Computed values

Formula & Theory & Remark & Upper limit of log10 k∞ (k∞ in s⁻¹) at 200 °C & Upper limit of log10 k∞ (k∞ in s⁻¹) at 300 °C & Upper limit of log10 k∞ (k∞ in s⁻¹) at 400 °C \\
\hline
gas-phase reaction Nb(NtBu)(NMe2)3 → Nb(NtBu)(NMe2)2 + NMe2 & a collision-limit estimate on ωB97M(2)//PBE0-D3(BJ) & not checked against measurements & -18.5 & -11.6 & -6.9 \\
gas-phase reaction SiF3Br → SiF3 + Br & a collision-limit estimate on CCSD(T)//PBE0-D3(BJ) & not checked against measurements & -28.7 & -20.8 & -15.2 \\